{"formula": "luzonite AlGa3As4", "case": "Ni substitutional on Al (Ni_Al), atomically ordered alloy, each species in equilibrium with its pure elemental phase", "xc": "r2SCAN with HSE06 band edges", "remark": "not checked against measurements", "formation energy with Fermi level in mid gap [eV]": 1.83, "most stable charge with Fermi level in mid gap [e]": -1}
{"formula": "MgZn3Se4", "sg": "P-43m", "case": "interstitial Ti, an ordered alloy, with the pure elements as reservoirs", "xc": "rev-vdW-DF2 with HSE06 band edges", "remark": "a lower state may be missing; not checked against measurements", "formation energy with Fermi level in mid gap [eV]": 1.26, "most stable charge with Fermi level in mid gap [e]": 2}